| crystal | symmetry | functional | calculated least direct gap [eV] | density [g/cm³] | energy above competing phases [meV/atom] |
|---|---|---|---|---|---|
| CdHg2Te2S | Cmc2_1 | HSE06+D3 | 0.75 | 7.33 | 54 |